Simulation summary

1. Sn2Pt2Se5S3, free-standing 2D crystal: PET-MAD-S 1.6 (machine-learned potential) mixing enthalpy ΔH_mix with respect to SnPtS4 and SnPtSe4 in the same 2D structure 13.21 meV atom⁻¹
2. SnPtSe2S2, sheet: r²SCAN (remark: doubtful: it includes the strain energy of another functional's geometry) mixing enthalpy ΔH_mix with respect to SnPtS4 and SnPtSe4 in the same 2D structure 22.14 meV atom⁻¹
3. Sn2Pt2Se3S5, free-standing 2D crystal: PBE mixing enthalpy ΔH_mix with respect to SnPtS4 and SnPtSe4 in the same 2D structure 16.40 meV atom⁻¹